First-principles data

Q: What does DFT (PBEsol) give for rhombohedral Zn$_3$Mg$_2$STe$_4$ (#160)?
A: The hole effective mass (harmonic mean over directions) is 0.260 m0, the Voigt–Reuss–Hill shear modulus is 20.03 GPa, the Young's modulus (Voigt–Reuss–Hill average) is 52.74 GPa, the elastic stiffness constant C$_{11}$ is 80.77 GPa and the elastic stiffness constant C$_{12}$ is 34.38 GPa.

Q: What does DFT (PBEsol) give for substitutional tellurium on the selenium site (next to 2 Mo and 1 Sn) in a sheet of MoSnSe$_4$ (site fraction 1/24)?
A: The substitution energy is 0.46 eV.